monoclinic Ni₂PtFe₄Mn (No. 8) was studied in PET-OMat-S (machine-learned potential), where its E_form equals 0.0 eV atom⁻¹.
Within r²SCAN, tetragonal Ti₃Hf₂CN₄ (No. 107) is found to have an E_form of -1.7 eV atom⁻¹.
orthorhombic Ni₂PdB (No. 63) was studied in r2SCAN+rVV10, where its E_form equals -0.2 eV atom⁻¹.
tetragonal ZnPd₂V (No. 123) was studied in r²SCAN, where its E_form equals -0.4 eV atom⁻¹.
Within GGA-PBEsol, monoclinic CrVNbWC₃ (No. 6) is found to have an E_form of -0.3 eV atom⁻¹.
Within r²SCAN, tetragonal AgLiCs₂Br₃Cl (No. 99) is found to have an E_form of -1.7 eV atom⁻¹.
PbCdSn2Se2S2 (C2/m) was studied in GGA-PBEsol, where its E_form equals -0.5 eV atom⁻¹.
Co4Al2SiGe3 (Cm) was studied in r²SCAN, where its E_form equals -0.3 eV atom⁻¹.
Ti4SiC2As (P-6m2) was studied in vdW-DF3-opt1 (remark: doubtful: it includes the strain energy of another functional's geometry), where its E_form equals -0.9 eV atom⁻¹.
tetragonal ordered Zr₀.₅Ti₁.₅Mn (No. 123) was studied in GGA-PBEsol, where its E_form equals -0.2 eV atom⁻¹.
monoclinic Ag₃ScP₂O₈ (No. 12) was studied in vdW-DF-cx, where its E_form equals -2.0 eV atom⁻¹.
A two-dimensional (2D) nanosheet of monoclinic Bi₂Sb₃GaTe₉ (No. 8) (1-layer) was studied in rVV10, where its E_form equals -0.1 eV atom⁻¹.